DFT results

vdW-DF predicts that MgZr₂ScRu₂ [P4/mmm] (remark: doubtful: it includes the strain energy of another functional's geometry) has a ΔE relative to the I4mm configuration of 6.049 meV atom⁻¹.